Simulation summary

r²SCAN+rVV10 predicts that the reaction O-H* + MoO2Cl2 → O-MoOCl2(OH)* on TiN(111) with θ(O) = 1 at the next N sites and θ(H) = 1/3 on top of the O (0.93 nm² cell) has a product-state length of the newly formed H–O bond of 0.99 Å and a product-state length of the newly formed Mo–O bond of 2.43 Å.
r2SCAN gives substitutional Ti on the Hf site in zircon-type hafnium(IV) silicate (in its lowest form at each charge) (remark: the supercell may bias an open shell's anisotropy; not checked against measurements) a lowest principal value of the elastic dipole tensor for q = -1, E_F = E_VBM (positive = expansive) of -0.9 eV, a P_2 (principal elastic dipole components ordered P_1 ≤ P_2 ≤ P_3, positive = expansive), q = -1, E_F = E_VBM of -0.8 eV and a largest principal elastic dipole component, q = -1, Fermi level referenced to and set at the VBM (positive sign for lattice dilation) of -0.8 eV.
BEEF-vdW on rescaled rev-vdW-DF2 geometries gives one Mo-for-Si substitution 1.5 Å deep in CoSi2(111) with Si termination (remark: the same calculation in rev-vdW-DF2 missed its lab check on pure metals; the thin clean slab is slightly more stable with its upper planes slid) an E_f(Mo_Si) with respect to solid Mo and Si of 0.82 eV and an energy of the impurity at this site relative to the same kind of site 6.1 Å deep (negative means more stable here) of 0.26 eV.
r²SCAN-D4//ωB97X-D3(BJ) gives the protonolysis reaction RhCl(CO)2(g) + CH3OH(g) → Rh(CH3O)(CO)2(g) + HCl(g) (remark: the same calculation in ωB97M-V missed its lab check on transition metals' reaction enthalpies) a molar reaction enthalpy Δ_rH at T = 298 K of 64.5 kJ/mol.
RPBE//rev-vdW-DF2 predicts that *SiH2F2 → *SiH2F + *F on the Co/Si-terminated CoSi(100) facet (remark: not checked against measurements) has a reaction energy at infinite separation of the adsorbed species of 0.23 eV.
HISS predicts that Ti on In's site near the interface of amorphous HfO2 on amorphous In2O3 (3.0 Å into the amorphous In2O3 from interface 1) (remark: one site in one model; a metastable level in HSE06; the glass itself may hold the carrier; the same calculation in HSE06 missed its lab check) has an ε(+3/+2) − E_VBM, a-In2O3 of 2.51 eV.
binary-encounter-Bethe (BEB) theory on Hartree-Fock orbitals with an ωB97M-V threshold gives gaseous Te(NHMe)2 (name: bis(methylamido)tellurium) (remark: not checked against measurements) an electron-impact TICS at 70 eV of 15.2 Å², an electron-impact TICS at 100 eV of 14.6 Å², an electron-impact TICS at 200 eV of 11.3 Å², an electron-impact TICS at 500 eV of 6.55 Å² and an electron-impact TICS at 1000 eV of 3.94 Å².
r2SCAN gives a Zn atom (bonded to 4 O; 2.83 Å from the defect) at an O vacancy (charge 0; the missing O was bonded to 1 In, 1 Ga and 2 Zn; nearest metals In at 1.6 Å, Zn at 1.8 Å, Ga at 2.3 Å, Zn at 2.8 Å and Ga at 3.4 Å) in amorphous InGaZnO4 quenched at 270 K/ps (remark: such values missed their lab check; a learned potential made the glass) a ⁶⁷Zn quadrupole coupling constant (C_Q) of 21.7 MHz and a quadrupolar asymmetry of 0.42.
transition-state theory on r²SCAN+rVV10 predicts that the reaction GeH4(g) → GeH3* + H* (dissociative adsorption) at the two atoms of one dimer (bare Ge and bare Ge) on clean Si0.5Ge0.5(001)-2×1, strained to the lattice of Si (−2.0%) (2.36 nm² cell) (remark: this method missed its lab check on barriers; one random arrangement of the alloy) has a log10 of the gas-surface reaction rate in s⁻¹ per free site at a reactant gas pressure of 1 Torr and 400 °C of 0.8, a log10 of the gas-surface reaction rate in s⁻¹ per free site at a reactant gas pressure of 1 Torr and 600 °C of 1.4, a log10 of the gas-surface reaction rate in s⁻¹ per free site at a reactant gas pressure of 1 Torr and 800 °C of 1.8, a log10 of the gas-surface reaction rate in s⁻¹ per free site at a reactant gas pressure of 1 Torr and 1000 °C of 2.1, a lg(k/s⁻¹), adsorbed state → TS, at 400 °C of 7.5 and a lg(k/s⁻¹), adsorbed state → TS, at 600 °C of 8.6.
transition-state theory on optB88-vdW//r²SCAN+rVV10 predicts that bis(ethylcyclopentadienyl)ruthenium adsorbed on a full inhibitor layer of butanethiol (bound by BuSH → C4H9S* + ½ H2; 5.9 per nm²), less one molecule per cell, on bare Mo(110) (1.54 nm² cell) (remark: not checked against measurements; with estimated vibrations) has an Arrhenius E_des for intact molecular desorption at 250 °C of 0.76 eV, a decadic logarithm of the molecular desorption rate constant in s⁻¹ at 150 °C of 9.2, a decadic logarithm of the molecular desorption rate constant in s⁻¹ at 250 °C of 10.9 and a decadic logarithm of the molecular desorption rate constant in s⁻¹ at 350 °C of 12.1.
r2SCAN predicts that crystalline InGaZnO4 (R3m) containing 7.7×10²⁰ cm⁻³ of substitutional Y on 6.25% of the Ga positions (crystal with Ga and Zn in separate layers, periodic array of neutral dopants, at the undoped r2SCAN lattice, no spin-orbit coupling) (remark: not checked against measurements) has a change in VBM energy due to doping, with the host atom cores as reference of 0.010 eV, a spectral weight retained by the valence band edge of 98 %, an Y-projected weight of the valence-band edge of 0.1 %, an E_C(doped) − E_C(undoped) with the host cores aligned of 0.081 eV, a fraction of spectral weight preserved at the conduction band edge of 96 % and an Y contribution to the conduction band minimum of 0.7 %.
HSE06 on r²SCAN+rVV10 geometries gives rock salt Al0.75Sc0.25N with compensating vacancies on 4.17% of the cation sites and compensating vacancies on 4.17% of the N sites (stress-free, one quasi-random Al34Sc12N46 cell) (remark: not checked against measurements) a ΔE_v relative to wurtzite (anion alignment) of 0.09 eV and a ΔE_c relative to wurtzite (anion-aligned) of 0.01 eV.